In2GaP3 (I-4m2)
functional: DFT-LDA
volume: 23 Å³/atom

AlBAs₂ (P6̄m2)
functional: PBE+D3(BJ)
volume: 25 Å³/atom